Computed values

According to DFT (r2SCAN), RuGe4P4 (P1) has an electron effective mass at 9° from the normal to the ac plane of 0.19 m_e, an electron effective mass me* at 19° to [10−1] of 0.27 m_e and an electron effective mass me* at 8° to [101] of 0.85 m_e.
According to r²SCAN+U, NaCeP2O7 (Pnma) has an effective mass of electrons along the crystallographic a axis of 9.9 m_e.
According to DFT (r2SCAN), Li6HfTi2N6 (P-3) has an electron eff. mass (ab plane) of 0.73 m_e and a me* along c of 6.8 m_e.
According to r²SCAN+rVV10, Rb3KCdCl6 (R-3c) has an electron eff. mass (ab plane) of 0.54 m_e and a me* along c of 0.51 m_e.
At the r²SCAN+U level, FeIF3 (P2_1/c) shows an effective mass mn* for electrons 3° away from the a axis of 11 m_e.
At the r²SCAN+rVV10 level, Cs5H2F3 (C2/m) shows an electron effective mass along [010] of 0.48 m_e, an effective mass mn* for electrons 5° away from the a axis of 0.87 m_e and an electron effective mass at 5° from the normal to the ab plane of 3.0 m_e.
According to r²SCAN+rVV10, Sr5PbSe6 (C2/m) has an electron effective mass me* at 2° to [10−1] of 0.44 m_e and a me* perpendicular to that axis of 0.41 m_e.
According to DFT (r2SCAN), ordered Hf0.875Ti0.125O2 (P-1) has an effective electron mass along a direction 25° from [010] of 41 m_e.
At the DFT (r2SCAN) level, BiCuOSe (P4/nmm) shows an electron eff. mass (ab plane) of 0.20 m_e and a me* along c of 2.8 m_e.
According to DFT (r2SCAN), CsNbO(SO4)2 (Pnma) has an electron effective mass along [010] of 0.60 m_e.
According to r²SCAN+rVV10, LaMg3Sb3 (R-3) has an electron eff. mass (ab plane) of 0.38 m_e and a me* along c of 7.4 m_e.
According to r²SCAN+rVV10, Sr3CaBr6Cl2 (C2/m) has an electron effective mass along [010] of 0.40 m_e, an effective mass of conduction electrons along a direction inclined 2° to the reciprocal lattice vector a* of 0.42 m_e and an effective mass of electrons at an angle of 2° to the crystallographic c axis of 0.54 m_e.